| compound | case | functional | remark | thermodynamically stable charge state at EF = E_VBM of orthorhombic HfO2 [e] | preferred charge state with EF at the bottom of the conduction band of orthorhombic HfO2 [e] |
|---|---|---|---|---|---|
| O vacancy complexed with NH near the o-HfO2(100)/a-SiO2 heterointerface | 0.3 Å deep in the o-phase HfO2, relative to interface 1 | DFT (r2SCAN) | one site in one model; shallow levels aren't counted; the passivant doesn't stay bonded at the defect; includes a wider rearrangement of the stack; a more oxidized form may be more stable; its depth differs with its charge | 4 | 0.00 |